Computed values

Formula; Space group; Case; Functional; Result
W₂K₄OCl₁₀; I4/mmm; (114) surface, top layer 2 Cl (out of OCl₄), then Cl, WCl₂, 4 K, WCl₂, Cl and OCl₄, from the bulk band edges; r2SCAN+U+rVV10; E_vac − E_VBM 5.9 eV
GaInAg₂S₄; I4̄; N_S, at the defect's most favorable μ limit; r2SCAN with HSE06 band edges; midgap formation energy 3.15 eV